Compound & Space group & System & Functional & Remark & Result & expt. \\
\hline
K2NiF4-type Ca$_{2}$SiO$_{4}$ & I4/mmm & - & r2SCAN+rVV10 & doubtful: it includes the strain energy of another functional's geometry & energy relative to the Pnma phase 117.1 meV/atom & - \\
brizziite (NaSbO$_{3}$) & - & (0001) plane strained biaxially by +1%, remaining dimensions unchanged & HSE06 hybrid DFT & - & theoretical min. direct gap 4.488 eV & unstrained NaSbO3 (ilmenite, R-3): band gap = 3.6 eV \\
In$_{2}$NSb & R3m & - & DFT (PBE) & doubtful & Fermi velocity averaged over the Fermi surface 4.901 10⁵ m/s; intraband plasma energy for polarisation parallel to the c axis 2.605 eV; ρλ along the c-axis 37.22 10⁻¹⁶ Ω m² & - \\
CeZr3O8 & Amm2 & - & rev-vdW-DF2 & doubtful & electron band mass 5.54 m0 & - \\
AlBN$_{2}$ & Cm & - & HSE06@PBE & - & theoretical min. direct gap 3.682 eV & - \\
CSi$_{3}$ & P$\bar{4}$m2 & - & DFT-LDA & - & average volume per atom 14.4 Å³ per atom & - \\
Ag$_{2}$ZnSnTe$_{4}$ & Aem2 & - & DFT (PBEsol) & - & average volume per atom 31.4 Å³ per atom & - \\
Ge5Si & P-3m1 & -2% biaxial strain in the (0001) plane & Tersoff (force field) & - & average volume per atom 21.5 Å³ per atom & - \\